DFT results

We ran hybrid DFT (HSE06) on S vacancy in Zn4Se3S in R3m and found that its (2+/0) charge transition level above the VBM is 1.37 eV, its (2+/0) charge transition level below the CBM is 1.11 eV, its (0/2-) charge transition level above the VBM is 2.41 eV and its (0/2-) charge transition level below the CBM is 0.06 eV. In the lab, CuSbS2 (Pnma) shows an electron affinity of 3.43 eV (XPS). We ran r2SCAN+rVV10 on the (001) surface of chalcostibite CuSbS2 in Pnma (ending in Sb over S, from the bulk band edges) and found that its CBM depth below vacuum is 3.54 eV. When carbon replacing phosphorus in orthorhombic SiP2 in Pbam (4h site at (0.04, 0.88, 0.5)) is calculated with r2SCAN+rVV10 with HSE06 band edges, the number of unpaired electrons per defect of charge 0 is 1 and the number of unpaired electrons per defect of charge -1 is 0.00. When the (0001) hexagonal SrPt3Al2 surface in P6/mmm (terminated by 3 Pt, with SrAl2 beneath) is calculated with DFT (r2SCAN), the vacuum work function is 4.87 eV. When the (010) surface of ZnBeSe2 in Cm (ending in ZnBeSe2 over ZnBeSe2, from the bulk band edges) is calculated with hybrid DFT (HSE06), the IP is 6.25 eV. We ran r2SCAN with HSE06 band edges on praseodymium replacing copper in stannite Cu2ZnGeSe4 in I-42m (optimal growth conditions for forming the defect) (remark: further charges may be stable) and found that its formation energy at the VBM for charge state +2 is 2.11 eV, its formation energy at the VBM for charge state +1 is 2.82 eV and its formation energy at the VBM for charge state 0 is 3.46 eV. In the lab, As2Se3 (amorphous) shows a density of 4.62 g/cm³ (290 K). In the lab, As2Se3 (phase not stated) shows a cohesive energy of 2.93 eV per atom (heats of formation). When monoclinic As2Se3 in C2/m is calculated with r2SCAN+rVV10, the E_hull is 14 meV atom⁻¹, the cohesive energy E_c is 2.97 eV/atom and the density is 5.31 g cm⁻³. We ran r2SCAN with HSE06 band edges on Mg vacancy in forsterite (Mg2SiO4) in Pnma (site 4a at 0 0 0) (remark: further charges may be stable) and found that its emission bandwidth at room temperature for electron capture by a center of charge -1 is 0.80 eV.